Calculated properties

When the (100) surface of Pd2AuTl (P4/mmm) is calculated with r2SCAN, the E_surf is 1.11 J/m^2. We ran r²SCAN+rVV10 on Sc₆Ge₇Br₁₄Cl₁₈ (No. 1) and found that its average volume per atom is 29.1 Å3/atom. We ran r2SCAN on ZrNbO4 (C2/m) and found that its r2SCAN-calculated ε_inf is 6.12. When GaMo₂Si₃ (0 0 1) (No. 99) (slab: large) is calculated with RPBE, the RPBE adsorption energy of C is 1.83 eV, the RPBE adsorption energy of O is -0.17 eV and the carbon adsorption energy minus oxygen adsorption energy calculated with the RPBE functional is 2.01 eV. We ran r²SCAN+rVV10 on AgLiF₄ (3 1 1̄) (No. 15) and found that its E_surf is 0.47 J/m^2. When Nb₂Ti₂Cu₃O₁₂ (1 0 0) (No. 201) is calculated with r²SCAN+U, the E_surf is 1.62 J/m^2. We ran HSE06+D3 on CdPb₃I₈ (No. 186) and found that its magnetic moment is 0.00 μB per atom. When TaZrCaNaO₆ (No. 4) is calculated with r2SCAN, the average volume per atom is 12.3 Å3/atom. We ran r²SCAN+rVV10 on AlNaSiTeSe₂S (No. 1) and found that its average volume per atom is 27.7 Å3/atom. Measurements on Ta2O5 (phase not stated) find a density of 8.2 g/cm³ (given as specific gravity) and a cohesive energy of 7.16 eV per atom (atomization enthalpy at 298 K, from measured heats, thermochemical cycle). We ran r2SCAN on tantalum pentoxide (Ta₂O₅) (No. 12) and found that its theoretical density is 8.26 g/cm3, its decomposition energy ΔEd (compound minus competing phases) is 35 meV/atom and its cohesive energy is 7.36 eV atom⁻¹. When W₅TaNa₂N₈ (No. 187) is calculated with r2SCAN, the magnetic moment is 0.00 μB per atom. When PtSi₂ (No. 225) is calculated with r2SCAN, the shear elastic modulus is 22 GPa and the elastic modulus (E) is 64 GPa. When Co₂BaSi₂ (0 0 1) (No. 139) (another cut, no spin) is calculated with r2SCAN, the E_surf is 1.11 J/m^2. We ran HSE06 on GeSi3 (I-42d) and found that its theoretical band-gap energy is 1.09 eV. We ran r²SCAN+U on Ba₆Mn₅V₂O₄₂P₁₁ (No. 1) and found that its bulk modulus B is 54 GPa. We ran HSE06 on GaBePSe (No. 31) and found that its theoretical band-gap energy is 2.32 eV. We ran r2SCAN on V₂SiO₄ (No. 51) and found that its formation energy from the elements is -2.59 eV atom⁻¹. When Ga₄Ni₃Co (No. 229) is calculated with r2SCAN, the bulk modulus B is 173 GPa. We ran r2SCAN on a neutral N vacancy in Hf3ZrN4 (P63/mmc) (N-rich) and found that its E_f is 3.53 eV. When Co₁₁Fe (No. 189) is calculated with r2SCAN, the formation energy from the elements is 0.04 eV atom⁻¹. When Bi4PdO5(SO4)2 (P-4) is calculated with r2SCAN, the magnetic moment is 0.00 μB per atom. When AlTe (C2/m) is calculated with DD-RSH-CAM with spin-orbit coupling, the theoretical band-gap energy is 2.31 eV. We ran r2SCAN on Sc₄N₃H₃ (No. 12) and found that its bulk modulus B is 134 GPa. We ran r²SCAN+rVV10 on LiGeSi3As4 (Pbam) and found that its average volume per atom is 22.7 Å3/atom. When ReInN₂ (No. 122) is calculated with r2SCAN, the average volume per atom is 18.1 Å3/atom. When Ba2SrTi2O7 (I4mm) is calculated with r2SCAN, the magnetic moment is 0.00 μB per atom. When AlCdBS₄ (1 0 0) (No. 82) is calculated with r²SCAN+rVV10, the VBM depth below vacuum is 6.70 eV. When LaCaSbO (No. 129) is calculated with r²SCAN+rVV10, the magnetic moment is 0.00 μB per atom. When Mg2CdZnTe4 (P-42m) is calculated with r²SCAN+rVV10, the shear elastic modulus is 15 GPa and the elastic modulus (E) is 41 GPa. When Nb₃Ta₄Te₁₄ (No. 143) is calculated with r²SCAN+rVV10, the average volume per atom is 27.6 Å3/atom. When BaIrGe3 (Cmmm) is calculated with r2SCAN, the formation energy from the elements is -0.41 eV atom⁻¹. We ran r²SCAN+rVV10 on CdBrCl (No. 62) and found that its average volume per atom is 26.4 Å3/atom.